Computed values

clean (0001) surface of ruthenium, (ethylcyclopentadienyl)(pyrrolyl)ruthenium adsorbed on a full inhibitor layer of acetic acid (bound by AcOH → C2H3O2* + ½ H2; 7.6 per nm²), supercell area of 1.57 nm² by transition-state theory on r²SCAN+rVV10 (remark: not checked against measurements; with estimated vibrations) -> log10 of the rate coefficient for molecular desorption in s⁻¹ at 150 °C 12.8
adlayer of tmm on Al/Ru-terminated RuAl(110), 1.01 nm² cell, tmm: trimethylenemethane by rev-vdW-DF2 -> Φ at 3.9 adsorbates per nm² 4.17 eV, mean atoms-in-molecules (Bader) net charge per adsorbate at 3.9 per square nanometre -0.63 e
amorphous InGaZnO4 cooled from the melt at 3 K/ps, O atom (bonded to 1 In and 3 Zn at 1.92 to 2.15 Å), non-defective cell, melt-quench realization 8 by LAK on r²SCAN geometries (remark: such values missed their lab check; a learned potential made the glass) -> ¹⁷O quadrupole coupling constant (C_Q) 0.98 MHz
bare CoSi2(111), ending in a Si-Co-Si trilayer, Cl atom (bonded to Al) of intact adsorbed AlCl3, coverage 0.91 per nm² by r²SCAN ΔSCF on r²SCAN+rVV10 geometries (remark: not checked against measurements) -> chemical shift of the chlorine 2p3/2 binding energy relative to chlorine bonded to aluminum in AlCl3 vapour, corrected by adding the work function of the adsorbate-free surface -2.62 eV, Cl 2p3/2 CLS in the initial-state approximation, relative to Cl bonded to Al in gas-phase AlCl3, after addition of the adsorbate-free slab's work function -0.51 eV, core-hole screening part of the Cl 2p3/2 CLS relative to Cl bonded to Al in an isolated AlCl3 molecule, with the pre-adsorption surface work function added to the binding energy -2.11 eV
alpha-Al2O3, bismuth on the aluminum site, chemical potentials referenced to the elemental phases by hybrid DFT (HSE06) (remark: not checked against measurements) -> ΔE_f(q = -2) with the Fermi energy at the VBM 23.34 eV
α-cristobalite SiO2 (101) with silanol number α_OH = 4.9 nm⁻² (single silanols), F atom (bonded to Ge) of intact adsorbed GeF4, surface coverage 0.61 nm⁻² by PBEsol ΔSCF on r²SCAN+rVV10 geometries (remark: not checked against measurements; at best metastable, as a reacted form is lower) -> chemical shift ΔE_b of the fluorine 1s binding energy relative to fluorine bonded to germanium in GeF4 vapour -2.26 eV
a-In–Ga–Zn–O with cation ratio In:Ga:Zn = 4:1:1, O atom (neighbours Zn at 1.98 Å (which has 4 O), In at 2.10 Å (5 O), Zn at 2.12 Å (5 O), In at 2.26 Å (6 O); 3.82 Å from the defect) at interstitial H (charge -1; as H on metal; nearest metals In at 1.8 Å, In at 2.0 Å, In at 2.4 Å, In at 3.2 Å and In at 3.6 Å) by LAK ΔSCF on r²SCAN geometries (remark: not checked against measurements; a learned potential made the glass; the structure isn't a minimum in HSE06; usually not the lowest form at this charge; includes a lasting rearrangement of the glass; without the cell's charged background, about 0.2 eV higher per unit of positive charge) -> core-electron binding energy shift ΔCEBE of O 1s from the O mean in the defect-free film -0.29 eV
hydroxylated monoclinic HfO2(-111) surface with terminal and bridging OH densities of 2.3 and 2.3 nm⁻², respectively, reaction O-H* + (O)2Hf(NMe2)2* → (O)3Hf(NMe2)* + HNMe2 (later ligand exchange; following O-H* + Hf(NMe2)4 → O-Hf(NMe2)3* + HNMe2 and then O-H* + O-Hf(NMe2)3* → (O)2Hf(NMe2)2* + HNMe2; the grafted Hf is bonded to four O of the surface), surface supercell of 1.31 nm² by rev-vdW-DF2//r²SCAN+rVV10 (remark: r2SCAN+rVV10 missed its lab check on barriers; may be largely strain) -> E_a from the start of the path 0.70 eV, E_b,rev referenced to the adsorbed products 0.53 eV, overall energy barrier including desorption (largest rise from any state to a later one) 1.82 eV
gas-phase dissociation AsH2(vinyl) → AsH2 + C2H3 by PBE0-D3(BJ)//ωB97X-D3(BJ) (remark: not checked against measurements) -> BDE(0 K) 2.99 eV
CH2CHCH* → CHCHCH* + H* on Mo(110) by harmonic transition-state theory on RPBE//rev-vdW-DF2 -> log10 of the forward rate coefficient in s⁻¹ at 200 °C 10.1, log10 of the forward rate coefficient in s⁻¹ at 300 °C 10.7, log10 of the forward rate coefficient in s⁻¹ at 400 °C 11.1, log₁₀(k_−1/s⁻¹), reverse step, per site with θ = 1 for each reacting adsorbate, T = 300 °C 6.1
gas-phase reaction Mg(acac)2(NH2Me) → Mg(acac)2 + MeNH2, acac: acetylacetonato by a collision-limit estimate on r²SCAN-D4//PBE0-D3(BJ) (remark: not checked against measurements) -> upper-limit estimate of log10(k_∞ / s⁻¹) at T = 200 °C 10.5, upper-limit estimate of log10(k_∞ / s⁻¹) at T = 300 °C 11.7, upper-limit estimate of log10(k_∞ / s⁻¹) at T = 400 °C 12.6
diamond cubic Si (space group Fd-3m), Sb on Si's site next to a vacancy of Si, charge 0, spin 1/2, about Cs symmetry, nucleus: Si with 4 Si at 2.36 Å, 3.83 Å from the atom with the most spin by r²SCAN on HSE06 geometries (remark: the ground state is unsure) -> Voronoi spin population of the atom 0.038 electrons
a-In–Ga–Zn–O with cation ratio In:Ga:Zn = 1:3:2, O atom (bonded to 1 In and 2 Ga; 3.92 Å from the defect) at interstitial H (charge +1; as a hydroxyl; nearest metals Zn at 2.2 Å, Zn at 2.4 Å, Ga at 2.4 Å, Zn at 2.5 Å and Zn at 2.5 Å) by LAK on r²SCAN geometries (remark: such values missed their lab check; a learned potential made the glass) -> ¹⁷O quadrupole coupling constant (C_Q) 4.92 MHz
Si4O5N2 (amorphous), reaction Si-N + HF → Si-F + H-N of one molecule with one Si-N bond, at one Si–N–Si linkage of 142°, 1.62 Å breaking bond selected for a low-energy saddle point, target Si bonded to 3 N and 1 O, leaving N to 2 Si by r²SCAN+rVV10 (remark: a learned potential made the glass; the attacked bond doesn't fully break) -> theoretical zone-centre energy gap of the cell at the product geometry 4.56 eV
unsupported (110) nanosheet comprising 6 cationic layers of t-ZrO2 (P42/nmc), each surface loses 1 O per 26 Å² cell and gains 2 Cl per O lost, hkl referred to a 3.6 × 3.6 × 5.2 Å cell by r²SCAN+rVV10 (remark: not checked against measurements; it may have no barrier to the lower form; only metastable) -> surface energy σ (mean of both faces, relative to the crystal and free HCl and H2O at 0 K) 1.21 J/m2, ΔE vs. bulk m-phase (P21/c) and free HCl and H2O at 0 K 393.1 meV per cation, ΔE per O → 2 Cl exchange vs. the bare slab (HCl in, H2O out, negative if favorable) -1.535 eV, relative energy (vs. this slab's lowest-energy structure found) 50 meV per cation, abs(E_vac(top face) − E_vac(bottom face)) 0.03 eV, ionization energy shift with respect to the bare film (referenced to the bulk band edge, average of both faces) 0.92 eV
H⁺ fragment ion production via e⁻ + SbH2(SiH3) → SbH(SiH3) + H⁺ + 2e⁻ in the gas phase by CCSD(T)//ωB97X-D3(BJ) (remark: not checked against measurements) -> thermodynamic threshold (T = 0 K) 16.36 eV
reaction Ni(CH2CHCH2)* → Ni* + CH2CHCH2* on Si-terminated NiSi2(111) by harmonic transition-state theory on optB88-vdW//rev-vdW-DF2 (remark: the same calculation in rev-vdW-DF2 missed its lab check on barriers; the saddle is mainly another motion than the bond's breaking) -> log10 of the forward rate coefficient in s⁻¹ at 200 °C 4.0, log10 of the forward rate coefficient in s⁻¹ at 300 °C 5.5, log10 of the forward rate coefficient in s⁻¹ at 400 °C 6.5, log₁₀(k_−1/s⁻¹), reverse step, per site with θ = 1 for each reacting adsorbate, T = 300 °C 8.5
the gas-phase reaction SiMe2(OMe)2 + H2O → SiMe2(OH)(OMe) + MeOH by CCSD(T)//PBE0-D3(BJ) (remark: not checked against measurements) -> enthalpy of reaction at 298 K 5.8 kJ mol⁻¹
Ta-doped In2O3 (Ia-3, 9.5×10²⁰ cm⁻³, 3.12% of In sites substituted), periodic supercell, dopant charge state q = 0, site next to 6 O, undoped r2SCAN cell parameters, site point group 2, SOC not included by LAK on r²SCAN geometries (remark: the same calculation in HSE06 missed its lab check; another form is close in energy, and other methods may prefer it) -> theoretical band gap change of the undoped host at the same electron concentration in a jellium background -0.015 eV, increase in the optical gap ΔE_g,opt (undoped host, equal electron density in jellium) 1.671 eV, electron optical mass in the jellium-doped pure host at equal carrier density 0.462 mₑ, unscreened plasma energy ħω_p of the undoped host at the same electron density in jellium 2.39 eV
gas-phase ion-pair dissociation e⁻ + C2HF5 → CHF2CF2⁺ + F⁻ + e⁻, parent molecule: pentafluoroethane by B2GP-PLYP-D3(BJ)//ωB97X-D3(BJ) (remark: not checked against measurements) -> thermodynamic threshold (T = 0 K) 10.84 eV
H2Se(ads) on clean Cu(111), molecular adsorption, coverage 1.14 nm⁻² by r²SCAN+rVV10 -> sum of the net atomic Bader charges over the adsorbate 0.14 e, change in work function on adsorption (ΔΦ) -0.75 eV
AlMe2(OiPr) adsorbed on bare W(110), coverage 0.88 per nm², reacted: split into AlC4H10O (on W) and CH3 (on W), 1 Al-C bond opened by rev-vdW-DF2 (remark: the same calculation in r2SCAN+rVV10 missed its lab check; counts from the monomer, though the vapour can be largely dimers; other products may be lower) -> adsorption energy with surface reaction, referenced to the gas-phase molecule (exothermic negative) -2.94 eV